Si<sub>13.4</sub>Hf<sub>13</sub>La<sub>11.9</sub>O<sub>43.8</sub>N<sub>17.9</sub> glass by r2SCAN+rVV10 (remark: a learned potential made the glass; this method failed its lab check; its conductivities tend to be low) -> 100 K thermal conductivity by the Allen-Feldman (AF) method 0.349 W/(m K), 150 K thermal conductivity by the Allen-Feldman (AF) method 0.461 W/(m K), 200 K thermal conductivity by the Allen-Feldman (AF) method 0.545 W/(m K), 250 K thermal conductivity by the Allen-Feldman (AF) method 0.606 W/(m K), 400 K thermal conductivity by the Allen-Feldman (AF) method 0.710 W/(m K), 500 K thermal conductivity by the Allen-Feldman (AF) method 0.744 W/(m K)
tin indium aluminum gallium oxide glass (Sn<sub>0.4</sub>In<sub>0.28</sub>Al<sub>0.25</sub>Ga<sub>0.07</sub>O<sub>1.7</sub>) by r2SCAN+rVV10 (remark: a learned potential made the glass; this method failed its lab check; its conductivities tend to be low) -> 600 K thermal conductivity by the Allen-Feldman (AF) method 0.943 W/(m K)
Se-As-In glass (20 at.% As and 18 at.% In, balance Se) by r2SCAN+rVV10 (remark: a learned potential made the glass; this method failed its lab check; its conductivities tend to be low) -> 100 K thermal conductivity by the Allen-Feldman (AF) method 0.155 W/(m K), 150 K thermal conductivity by the Allen-Feldman (AF) method 0.166 W/(m K), 200 K thermal conductivity by the Allen-Feldman (AF) method 0.170 W/(m K), 250 K thermal conductivity by the Allen-Feldman (AF) method 0.173 W/(m K), 400 K thermal conductivity by the Allen-Feldman (AF) method 0.175 W/(m K), 500 K thermal conductivity by the Allen-Feldman (AF) method 0.176 W/(m K)
tin gallium magnesium oxide glass (Sn<sub>0.71</sub>Ga<sub>0.16</sub>Mg<sub>0.13</sub>O<sub>1.79</sub>) by r2SCAN+rVV10 (remark: a learned potential made the glass; this method failed its lab check; its conductivities tend to be low) -> 100 K thermal conductivity by the Allen-Feldman (AF) method 0.437 W/(m K), 150 K thermal conductivity by the Allen-Feldman (AF) method 0.595 W/(m K), 200 K thermal conductivity by the Allen-Feldman (AF) method 0.705 W/(m K), 250 K thermal conductivity by the Allen-Feldman (AF) method 0.783 W/(m K), 400 K thermal conductivity by the Allen-Feldman (AF) method 0.905 W/(m K), 500 K thermal conductivity by the Allen-Feldman (AF) method 0.942 W/(m K)
zinc silicon indium oxide glass (Zn<sub>0.74</sub>Si<sub>0.14</sub>In<sub>0.12</sub>O<sub>1.2</sub>) by r2SCAN+rVV10 (remark: a learned potential made the glass; this method failed its lab check; its conductivities tend to be low) -> 100 K thermal conductivity by the Allen-Feldman (AF) method 0.439 W/(m K), 150 K thermal conductivity by the Allen-Feldman (AF) method 0.555 W/(m K), 200 K thermal conductivity by the Allen-Feldman (AF) method 0.629 W/(m K), 250 K thermal conductivity by the Allen-Feldman (AF) method 0.679 W/(m K), 400 K thermal conductivity by the Allen-Feldman (AF) method 0.755 W/(m K), 500 K thermal conductivity by the Allen-Feldman (AF) method 0.778 W/(m K)
niobium titanium tantalum oxide glass (Nb<sub>0.36</sub>Ti<sub>0.36</sub>Ta<sub>0.28</sub>O<sub>2.32</sub>) by r2SCAN+rVV10 (remark: a learned potential made the glass; this method failed its lab check; its conductivities tend to be low) -> 100 K thermal conductivity by the Allen-Feldman (AF) method 0.399 W/(m K), 150 K thermal conductivity by the Allen-Feldman (AF) method 0.553 W/(m K), 200 K thermal conductivity by the Allen-Feldman (AF) method 0.663 W/(m K), 250 K thermal conductivity by the Allen-Feldman (AF) method 0.742 W/(m K), 400 K thermal conductivity by the Allen-Feldman (AF) method 0.876 W/(m K), 500 K thermal conductivity by the Allen-Feldman (AF) method 0.920 W/(m K)
Si<sub>32.1</sub>Sr<sub>7.5</sub>O<sub>37.4</sub>N<sub>22.9</sub> glass by r2SCAN+rVV10 (remark: a learned potential made the glass; this method failed its lab check; its conductivities tend to be low) -> 100 K thermal conductivity by the Allen-Feldman (AF) method 0.382 W/(m K), 150 K thermal conductivity by the Allen-Feldman (AF) method 0.556 W/(m K), 200 K thermal conductivity by the Allen-Feldman (AF) method 0.683 W/(m K), 250 K thermal conductivity by the Allen-Feldman (AF) method 0.777 W/(m K), 400 K thermal conductivity by the Allen-Feldman (AF) method 0.947 W/(m K), 500 K thermal conductivity by the Allen-Feldman (AF) method 1.01 W/(m K)
In-Ga-Hf-O glass (cation ratio In:Ga:Hf = 78:13:9) by r2SCAN+rVV10 (remark: a learned potential made the glass; this method failed its lab check; its conductivities tend to be low) -> 100 K thermal conductivity by the Allen-Feldman (AF) method 0.432 W/(m K), 150 K thermal conductivity by the Allen-Feldman (AF) method 0.572 W/(m K), 200 K thermal conductivity by the Allen-Feldman (AF) method 0.671 W/(m K), 250 K thermal conductivity by the Allen-Feldman (AF) method 0.739 W/(m K), 400 K thermal conductivity by the Allen-Feldman (AF) method 0.843 W/(m K), 500 K thermal conductivity by the Allen-Feldman (AF) method 0.874 W/(m K)
Te-Sb-Ge glass (9 at.% Sb and 8 at.% Ge, balance Te) by r2SCAN+rVV10 (remark: a learned potential made the glass; this method failed its lab check; its conductivities tend to be low) -> 600 K thermal conductivity by the Allen-Feldman (AF) method 0.144 W/(m K)
Te-Se-Ge-Si glass (28 at.% Se, 25 at.% Ge and 6 at.% Si, balance Te) by r2SCAN+rVV10 (remark: a learned potential made the glass; this method failed its lab check; its conductivities tend to be low) -> 600 K thermal conductivity by the Allen-Feldman (AF) method 0.127 W/(m K)
amorphous Si4O5N2 by r2SCAN+rVV10 (remark: a learned potential made the glass; the cells have voids; this method failed its lab check; its conductivities tend to be low) -> 600 K thermal conductivity by the Allen-Feldman (AF) method 1.21 W/(m K)
C:H glass (9 at.% H, ρ = 2.375 g/cm³) by r2SCAN+rVV10 (remark: a learned potential made the glass; this method failed its lab check; its conductivities tend to be low) -> 100 K thermal conductivity by the Allen-Feldman (AF) method 0.419 W/(m K), 150 K thermal conductivity by the Allen-Feldman (AF) method 0.768 W/(m K), 200 K thermal conductivity by the Allen-Feldman (AF) method 1.12 W/(m K), 250 K thermal conductivity by the Allen-Feldman (AF) method 1.44 W/(m K), 400 K thermal conductivity by the Allen-Feldman (AF) method 2.13 W/(m K), 500 K thermal conductivity by the Allen-Feldman (AF) method 2.40 W/(m K)